Computed values

TiFe2Pt3 (space group Pmmm) by r2SCAN + SOC => magnetocrystalline anisotropy coefficient 1.93 MJ/m³, anisotropy energy E_ani 0.52 meV per magnetic atom, anisotropy field Ba 5.8 T, magnetic hardness parameter κ 1.87, theoretical maximum energy product 137 kJ/m³, spin-only saturation magnetization μ₀M_s 0.83 T